DFT results

[PBEsol+DMFT] LaRuFeSi2 (I-4m2), (100) surface, 6.2 Å film: largest lasting moment of a d shell in the paramagnet = 1.836 μB, largest instantaneous moment of a d shell = 2.272 μB
[HSE12s] ordered W0.5Mo0.5 (P4/nmm), (100) facet, 8.9 Å film: calculated band gap = 0.00 eV